Relaxed structures from a DFT study of Ge at the coincidence interface of Rh(111) with β-Si3N4(0001)

They can include metastable forms and reference structures, such as a clean host or a free molecule. Learned potentials proposed many of the starting structures, and made any amorphous part.

A slab (GeN96Rh125Si72), relaxed in r2SCAN with the first 67 atoms held:
294
Lattice="13.4368 0 0 -6.7184 11.6366 0 0 0 34" pbc="T T F"
N 11.208 1.063 15.329
N 2.041 1.396 15.323
N 6.912 1.42 15.329
N 4.489 4.951 15.323
N 0.187 5.293 15.323
N 8.804 5.268 15.328
N -2.246 8.872 15.328
N 6.876 9.137 15.328
N 2.033 9.157 15.329
Si 5.164 1.599 15.392
Si -1.199 2.487 15.392
Si 9.484 3.669 15.429
Si -1.53 5.523 15.445
Si 5.546 6.323 15.445
Si 2.751 7.554 15.392
Si 5.152 9.348 15.429
Si -1.201 10.26 15.429
Si -4.018 11.432 15.445
N -2.229 3.907 15.501
N 4.496 7.736 15.501
N -2.269 11.634 15.501
N 2.239 3.88 16.629
N 8.957 0.001 16.717
Si 1.521 2.249 16.732
N -0.155 2.424 16.71
N 4.697 2.535 16.71
Si 4.01 4.074 16.732
Si 1.185 5.317 16.732
N 2.175 6.682 16.71
N -4.48 7.759 16.713
Si 10.708 0.245 16.761
Si 7.87 1.396 16.761
N 9.006 2.753 16.848
Si 8.342 6.039 16.802
N 6.59 6.101 16.846
N -1.86 6.539 16.846
Si -2.683 8.087 16.802
Si 7.775 9.151 16.802
Si 1.574 9.999 16.761
N 4.597 10.22 16.848
N -0.169 10.304 16.848
N -4.733 10.638 16.846
Rh 6.217 4.757 18.527
Rh -0.51 6.887 18.527
Rh -5.709 11.633 18.527
Rh 10.272 2.327 18.563
Rh 8.904 4.658 18.646
Rh -1.767 9.263 18.646
Rh 3.595 9.336 18.563
Rh 6.298 9.356 18.646
Rh -0.433 11.614 18.563
Rh -0.466 2.344 18.696
Rh 4.921 2.306 18.696
Rh 2.261 6.99 18.696
Rh 3.647 0.03 18.823
Rh 8.957 0.001 18.842
Rh 11.728 0.05 18.779
Rh 7.529 2.376 18.779
Rh -1.799 4.586 18.823
Rh -3.114 6.835 18.813
Rh 4.869 7.025 18.823
Rh 7.474 7.038 18.813
Rh 0.896 9.214 18.779
Rh -4.362 9.404 18.813
Rh 2.267 2.317 18.878
Rh 0.871 4.637 18.878
Rh 3.578 4.686 18.878
N 4.478 -0.001 6.502
N 11.195 3.881 6.501
N 4.48 7.76 6.502
N 11.188 1.039 6.701
N 2.023 1.425 6.703
N 6.942 1.414 6.701
N 4.473 4.921 6.703
N 0.22 5.294 6.703
N 8.74 5.308 6.708
N -2.248 8.796 6.708
N 2.022 9.186 6.701
N 6.943 9.172 6.708
Si 5.36 1.446 6.943
Si 12.006 2.394 6.943
Si 2.786 7.801 6.943
Si 2.787 0.04 6.951
Si 9.503 3.922 6.95
Si -1.36 5.325 6.952
Si 5.29 6.274 6.952
Si 5.361 9.204 6.95
Si -1.43 10.15 6.95
N 8.957 0.001 8.096
Si 10.698 0.184 8.064
Si 7.928 1.417 8.064
Si 1.528 2.28 8.065
N 2.239 3.88 8.097
Si 3.98 4.064 8.065
Si 1.208 5.296 8.065
Si 8.245 6.16 8.071
N -4.48 7.759 8.104
Si -2.739 7.942 8.071
Si 7.928 9.175 8.071
Si 1.527 10.039 8.064
N 4.666 2.42 8.159
N -0.239 2.508 8.159
N 9.008 2.833 8.166
N -2.054 6.299 8.169
N 6.48 6.388 8.169
N 2.29 6.712 8.159
N 4.666 10.178 8.166
N -0.239 10.266 8.166
N -4.428 10.589 8.169
N 4.478 0.001 9.572
N 11.226 0.994 9.583
N 1.965 1.417 9.585
N 6.963 1.47 9.583
Si 5.214 1.614 9.627
Si -1.211 2.437 9.627
Si 9.432 3.71 9.636
N -2.241 3.88 9.572
N 4.508 4.874 9.585
N 0.243 5.348 9.585
N 8.683 5.297 9.59
Si -1.506 5.494 9.639
Si 5.509 6.316 9.639
Si 2.713 7.59 9.627
N 4.479 7.759 9.572
N -2.211 8.752 9.59
N 1.964 9.177 9.583
N 6.962 9.227 9.59
Si 5.214 9.372 9.636
Si -1.211 10.194 9.636
Si -4.005 11.467 9.639
N 8.957 0.001 11.035
Si 10.702 0.186 11.025
Si 7.925 1.42 11.025
Si 1.527 2.274 11.025
N 2.239 3.88 11.038
Si 3.985 4.066 11.026
Si 1.204 5.299 11.025
Si 8.246 6.154 11.033
N -4.48 7.759 11.045
Si -2.735 7.946 11.033
Si 7.923 9.177 11.033
Si 1.526 10.034 11.025
N -0.227 2.454 11.051
N 4.706 2.458 11.051
N 8.956 2.849 11.064
N -2.013 6.338 11.068
N 6.493 6.333 11.067
N 2.237 6.728 11.051
N -0.228 10.213 11.064
N 4.706 10.214 11.064
N -4.483 10.606 11.068
N 4.475 -0.001 12.518
N 11.214 1.024 12.472
N 1.995 1.408 12.473
N 6.943 1.444 12.472
Si 5.189 1.607 12.495
Si -1.205 2.462 12.495
Si 9.451 3.693 12.513
N -2.24 3.884 12.518
N 4.502 4.904 12.473
N 0.22 5.327 12.473
N 8.719 5.291 12.48
Si -1.53 5.494 12.521
Si 5.521 6.337 12.521
Si 2.732 7.572 12.495
N 4.481 7.757 12.518
N -2.223 8.787 12.48
N 1.996 9.172 12.472
N 6.939 9.199 12.48
Si 5.189 9.364 12.513
Si -1.205 10.22 12.513
Si -3.993 11.446 12.521
N 8.957 0.001 13.94
Si 10.706 0.185 13.911
Si 7.924 1.423 13.911
Si 1.523 2.269 13.908
N -0.227 2.453 13.924
N 4.707 2.458 13.924
N 2.239 3.88 13.927
Si 3.992 4.066 13.908
Si 1.202 5.305 13.908
Si 8.258 6.146 13.924
N 2.236 6.729 13.924
N -4.48 7.759 13.948
Si -2.733 7.96 13.924
Si 7.91 9.171 13.924
Si 1.524 10.032 13.911
N 8.962 2.843 13.956
N 6.509 6.32 13.964
N -2.009 6.358 13.964
N -0.225 10.221 13.956
N 4.698 10.213 13.956
N -4.502 10.599 13.964
Rh 6.284 1.526 20.849
Rh 0.886 1.522 20.927
Rh 11.62 1.543 20.852
Rh 4.943 3.884 20.926
Rh 0.875 6.216 20.921
Rh 8.921 6.183 20.912
Rh -3.105 8.507 20.913
Rh 2.247 8.555 20.85
Rh 4.914 8.556 20.95
Rh 7.617 8.569 20.912
Rh 3.629 1.536 20.978
Rh 8.953 1.553 20.958
Rh -0.48 3.834 20.978
Rh 10.289 3.85 20.952
Rh 2.234 3.87 21.031
Rh 7.597 3.888 20.967
Rh -1.786 6.182 20.962
Rh 3.563 6.248 20.977
Rh 6.249 6.208 20.966
Rh -0.455 8.507 20.963
Rh 0.887 10.847 20.958
Rh -4.47 10.872 20.962
Rh -1.768 10.852 20.952
Rh 3.592 10.855 20.959
Rh 6.289 10.862 20.973
Rh 2.244 0.771 23.147
Rh 4.94 0.769 23.14
Rh 7.615 0.772 23.129
Rh 10.299 0.764 23.127
Rh 6.265 3.1 23.136
Rh 8.937 3.107 23.133
Rh 11.636 3.081 23.142
Rh -0.451 5.415 23.148
Rh 4.919 5.426 23.149
Rh 10.288 5.413 23.131
Rh 0.888 7.743 23.133
Rh 8.955 7.749 23.092
Rh 3.572 7.764 23.141
Rh 6.266 7.758 23.124
Rh -3.126 10.072 23.13
Rh -0.452 10.065 23.144
Rh 2.234 10.077 23.129
Rh 4.935 10.084 23.146
Rh -0.442 0.768 23.152
Rh 0.884 3.096 23.166
Rh 3.592 3.091 23.156
Rh 2.242 5.431 23.165
Rh 7.594 5.432 23.152
Rh -1.793 7.73 23.151
Rh -5.809 10.086 23.154
Rh 0.884 -0.001 25.34
Rh 11.646 -0.001 25.34
Rh -0.46 2.309 25.33
Rh 2.25 2.322 25.314
Rh 4.929 2.312 25.312
Rh 7.609 2.313 25.323
Rh 10.283 2.32 25.281
Rh -1.798 4.633 25.328
Rh 0.89 4.635 25.342
Rh 3.576 4.645 25.338
Rh 6.265 4.64 25.323
Rh 8.953 4.643 25.32
Rh -3.147 6.968 25.295
Rh -0.445 6.972 25.32
Rh 2.239 6.983 25.308
Rh 4.923 6.981 25.325
Rh 7.611 6.983 25.298
Rh -4.479 9.299 25.302
Rh -1.793 9.297 25.317
Rh 0.898 9.301 25.32
Rh 3.587 9.311 25.307
Rh 6.27 9.296 25.301
Rh -3.139 11.625 25.326
Rh -0.446 11.625 25.301
Rh 2.244 11.628 25.315
Rh 3.585 1.539 27.475
Rh 6.267 1.54 27.469
Rh 8.95 1.541 27.465
Rh 0.916 1.557 27.547
Rh 11.608 1.561 27.542
Rh -0.458 3.892 27.49
Rh 2.237 3.87 27.487
Rh 4.926 3.872 27.475
Rh 7.607 3.874 27.478
Rh 10.294 3.871 27.47
Rh -1.796 6.204 27.457
Rh 0.895 6.204 27.471
Rh 3.582 6.203 27.479
Rh 6.269 6.197 27.46
Rh 8.953 6.202 27.46
Rh -3.139 8.52 27.459
Rh -0.452 8.523 27.474
Rh 2.238 8.523 27.469
Rh 4.924 8.527 27.471
Rh 7.615 8.525 27.457
Rh -4.462 10.842 27.47
Rh 3.554 10.844 27.482
Rh 6.267 10.829 27.549
Rh -1.789 10.852 27.472
Rh 0.891 10.854 27.468
Ge 12.97 0.778 29.37

A slab (GeN96Rh125Si72), relaxed in r2SCAN with the first 67 atoms held:
294
Lattice="13.4368 0 0 -6.7184 11.6366 0 0 0 34" pbc="T T F"
N 11.208 1.063 15.329
N 2.041 1.396 15.323
N 6.912 1.42 15.329
N 4.489 4.951 15.323
N 0.187 5.293 15.323
N 8.804 5.268 15.328
N -2.246 8.872 15.328
N 6.876 9.137 15.328
N 2.033 9.157 15.329
Si 5.164 1.599 15.392
Si -1.199 2.487 15.392
Si 9.484 3.669 15.429
Si -1.53 5.523 15.445
Si 5.546 6.323 15.445
Si 2.751 7.554 15.392
Si 5.152 9.348 15.429
Si -1.201 10.26 15.429
Si -4.018 11.432 15.445
N -2.229 3.907 15.501
N 4.496 7.736 15.501
N -2.269 11.634 15.501
N 2.239 3.88 16.629
N 8.957 0.001 16.717
Si 1.521 2.249 16.732
N -0.155 2.424 16.71
N 4.697 2.535 16.71
Si 4.01 4.074 16.732
Si 1.185 5.317 16.732
N 2.175 6.682 16.71
N -4.48 7.759 16.713
Si 10.708 0.245 16.761
Si 7.87 1.396 16.761
N 9.006 2.753 16.848
Si 8.342 6.039 16.802
N 6.59 6.101 16.846
N -1.86 6.539 16.846
Si -2.683 8.087 16.802
Si 7.775 9.151 16.802
Si 1.574 9.999 16.761
N 4.597 10.22 16.848
N -0.169 10.304 16.848
N -4.733 10.638 16.846
Rh 6.217 4.757 18.527
Rh -0.51 6.887 18.527
Rh -5.709 11.633 18.527
Rh 10.272 2.327 18.563
Rh 8.904 4.658 18.646
Rh -1.767 9.263 18.646
Rh 3.595 9.336 18.563
Rh 6.298 9.356 18.646
Rh -0.433 11.614 18.563
Rh -0.466 2.344 18.696
Rh 4.921 2.306 18.696
Rh 2.261 6.99 18.696
Rh 3.647 0.03 18.823
Rh 8.957 0.001 18.842
Rh 11.728 0.05 18.779
Rh 7.529 2.376 18.779
Rh -1.799 4.586 18.823
Rh -3.114 6.835 18.813
Rh 4.869 7.025 18.823
Rh 7.474 7.038 18.813
Rh 0.896 9.214 18.779
Rh -4.362 9.404 18.813
Rh 2.267 2.317 18.878
Rh 0.871 4.637 18.878
Rh 3.578 4.686 18.878
Ge 12.196 0.171 5.486
N 11.206 3.832 6.489
N 4.5 7.852 6.487
N -2.235 11.63 6.501
N 2.031 1.406 6.709
N 6.941 1.418 6.7
Si -1.245 2.363 6.736
N 4.479 5.002 6.726
N 0.216 5.257 6.695
N 8.764 5.285 6.725
N -2.252 8.788 6.692
N 2.002 9.202 6.694
N 6.957 9.256 6.728
N 11.19 0.993 6.837
Si 5.339 9.434 6.771
Si 5.358 1.443 6.946
Si -1.367 5.287 6.944
Si 2.816 7.839 6.935
Si -1.436 10.139 6.945
Si 2.797 0.024 6.968
Si 9.533 3.902 6.969
Si 5.289 6.37 6.961
Si 1.218 5.302 8.048
Si 7.905 1.426 8.078
Si 1.543 2.281 8.067
N -0.228 2.46 8.132
N 2.251 3.886 8.084
Si 3.992 4.095 8.057
Si 8.251 6.155 8.073
N 2.288 6.732 8.138
N -4.473 7.753 8.097
Si -2.735 7.932 8.06
Si 7.93 9.17 8.083
Si 1.495 10.02 8.07
N 2.186 11.628 8.126
Si 10.616 0.142 8.21
N 4.67 2.435 8.15
N 9.028 2.804 8.172
N -2.046 6.289 8.154
N 6.494 6.42 8.173
N 4.653 10.202 8.189
N -0.258 10.259 8.168
N -4.411 10.58 8.188
N 4.479 0.008 9.576
N 11.197 1.014 9.617
N 1.977 1.421 9.587
N 6.954 1.483 9.592
Si 5.205 1.625 9.628
Si -1.209 2.441 9.591
Si 9.441 3.706 9.639
N -2.234 3.884 9.558
N 4.516 4.879 9.588
N 0.25 5.349 9.573
N 8.683 5.289 9.592
Si -1.498 5.495 9.63
Si 5.514 6.323 9.637
Si 2.712 7.586 9.62
N 4.474 7.755 9.571
N -2.211 8.747 9.584
N 1.954 9.171 9.584
N 6.963 9.222 9.594
Si 5.215 9.363 9.616
Si -1.22 10.194 9.639
Si -4.001 11.468 9.649
N 8.955 -0.001 11.042
Si 7.924 1.422 11.03
Si 1.525 2.276 11.023
N -0.231 2.451 11.032
N 2.238 3.882 11.034
Si 3.985 4.072 11.025
Si 1.205 5.3 11.02
Si 8.246 6.151 11.033
N 2.236 6.728 11.046
N -4.479 7.756 11.042
Si -2.734 7.943 11.029
Si 7.921 9.175 11.034
Si 1.521 10.031 11.027
Si 10.703 0.18 11.056
N 4.702 2.462 11.053
N 8.959 2.848 11.066
N -2.008 6.337 11.06
N 6.495 6.334 11.069
N -0.232 10.214 11.063
N 4.71 10.211 11.06
N -4.483 10.605 11.072
N 4.473 0.001 12.519
N 11.217 1.024 12.485
N 1.991 1.41 12.472
N 6.942 1.446 12.475
Si 5.187 1.609 12.496
Si -1.202 2.463 12.486
Si 9.452 3.693 12.514
N -2.239 3.884 12.513
N 4.5 4.906 12.474
N 0.221 5.326 12.468
N 8.72 5.29 12.481
Si -1.529 5.494 12.516
Si 5.521 6.338 12.52
Si 2.732 7.569 12.492
N 4.481 7.756 12.518
N -2.224 8.786 12.477
N 1.994 9.17 12.472
N 6.939 9.197 12.482
Si 5.19 9.362 12.509
Si -1.208 10.22 12.513
Si -3.995 11.447 12.523
N 8.957 0 13.942
Si 10.706 0.182 13.918
Si 7.924 1.423 13.912
Si 1.522 2.27 13.908
N -0.227 2.456 13.92
N 4.706 2.459 13.925
N 2.239 3.881 13.927
Si 3.991 4.067 13.908
Si 1.201 5.305 13.906
Si 8.258 6.146 13.924
N 2.235 6.729 13.923
N -4.479 7.759 13.948
Si -2.733 7.959 13.922
Si 7.91 9.17 13.925
Si 1.523 10.03 13.911
N 8.963 2.843 13.957
N 6.509 6.319 13.964
N -2.007 6.357 13.961
N -0.226 10.221 13.956
N 4.697 10.211 13.956
N -4.503 10.6 13.966
Rh 11.618 1.545 20.849
Rh 2.249 8.556 20.85
Rh 0.89 1.525 20.922
Rh 6.286 1.527 20.85
Rh 4.948 3.885 20.922
Rh 0.877 6.218 20.921
Rh 8.921 6.186 20.914
Rh -3.104 8.508 20.913
Rh 4.916 8.555 20.949
Rh 7.617 8.569 20.912
Rh 3.631 1.54 20.979
Rh 8.952 1.556 20.958
Rh -0.479 3.837 20.979
Rh 2.239 3.873 21.032
Rh 7.598 3.891 20.963
Rh 10.287 3.853 20.952
Rh -1.786 6.184 20.962
Rh 3.565 6.249 20.979
Rh 6.25 6.205 20.963
Rh -0.454 8.508 20.964
Rh 0.889 10.849 20.957
Rh -4.467 10.873 20.963
Rh -1.767 10.855 20.953
Rh 3.593 10.857 20.96
Rh 6.292 10.863 20.966
Rh -0.441 0.772 23.133
Rh 2.244 0.774 23.149
Rh 4.942 0.772 23.14
Rh 7.616 0.775 23.129
Rh 10.303 0.767 23.128
Rh 6.266 3.105 23.133
Rh 8.947 3.105 23.143
Rh 11.637 3.083 23.143
Rh -0.449 5.42 23.148
Rh 4.921 5.428 23.148
Rh 10.289 5.417 23.131
Rh 0.89 7.747 23.133
Rh 3.574 7.767 23.14
Rh 6.268 7.768 23.129
Rh 8.957 7.753 23.092
Rh -3.122 10.074 23.131
Rh -0.45 10.068 23.144
Rh 2.234 10.079 23.129
Rh 4.938 10.086 23.145
Rh 0.886 3.099 23.166
Rh 3.585 3.091 23.166
Rh 2.244 5.434 23.165
Rh 7.595 5.435 23.152
Rh -1.79 7.734 23.152
Rh -5.806 10.091 23.154
Rh 11.642 -0.001 25.324
Rh -0.458 2.319 25.312
Rh 2.241 2.321 25.338
Rh 4.934 2.316 25.311
Rh 7.611 2.317 25.323
Rh 10.294 2.319 25.304
Rh -1.798 4.644 25.323
Rh 0.894 4.647 25.338
Rh 6.268 4.644 25.323
Rh 8.953 4.649 25.318
Rh 3.58 4.651 25.336
Rh -3.144 6.973 25.298
Rh -0.443 6.977 25.323
Rh 2.241 6.987 25.31
Rh 4.925 6.984 25.323
Rh 7.614 6.986 25.297
Rh -4.472 9.299 25.3
Rh -1.789 9.3 25.32
Rh 0.9 9.304 25.323
Rh 3.584 9.31 25.304
Rh 6.272 9.306 25.32
Rh -5.828 11.635 25.323
Rh -3.129 11.627 25.324
Rh -0.443 11.628 25.304
Rh 2.239 11.63 25.312
Rh 0.895 1.548 27.475
Rh 3.587 1.545 27.479
Rh 6.271 1.544 27.471
Rh 8.955 1.546 27.47
Rh 11.64 1.552 27.471
Rh -0.455 3.874 27.48
Rh 2.239 3.877 27.492
Rh 4.927 3.876 27.475
Rh 7.612 3.878 27.477
Rh 10.299 3.878 27.475
Rh -1.791 6.206 27.46
Rh 0.896 6.206 27.474
Rh 3.584 6.209 27.479
Rh 6.272 6.203 27.46
Rh 8.956 6.207 27.46
Rh -3.139 8.529 27.461
Rh -0.449 8.529 27.479
Rh 2.243 8.533 27.471
Rh 4.927 8.533 27.475
Rh 7.617 8.529 27.462
Rh -4.482 10.859 27.462
Rh -1.791 10.857 27.475
Rh 0.899 10.858 27.471
Rh 3.581 10.863 27.471
Rh 6.271 10.86 27.477
